compound, space group, system, theory, C33 [GPa], C44 [GPa], Poisson's ratio νH in the Hill approximation, polycrystalline longitudinal sound velocity [km s⁻¹], "speed of sound (shear waves, polycrystal) [km s⁻¹]", Debye temperature derived from elastic moduli [K]
ordered Ga₀.₅Al₀.₅P, No. 156, with the lattice vectors of GaAlAs₂, DFT (PBEsol), 126.2, 37.72, 0.156, 6.121, 3.908, 451.1
Be2 Mg1 P2, No. 164, -, DFT-LDA, 192.1, 43.57, 0.235, 8.472, 4.986, 686.5